DFT-LDA run on Ca2AsPS6 (R3) finished: orientationally averaged effective hole mass (harmonic average) = 1.320 m0, G_Hill = 16.54 GPa, VRH Young's modulus = 41.95 GPa, highest zone-center phonon frequency of the computed cell = 569.2 cm^-1, mixing enthalpy with respect to R-3 CaPS3 and R-3 CaAsS3 = 2.881 meV atom⁻¹, ν_VRH = 0.268
GGA-PBEsol run on In4S2Te3Se (P1) finished: orientationally averaged effective hole mass (harmonic average) = 0.230 m0, highest zone-center phonon frequency of the computed cell = 324.1 cm^-1, mixing enthalpy with respect to Imm2 In2STe2 and Imm2 In2SSe2 = 4.063 meV atom⁻¹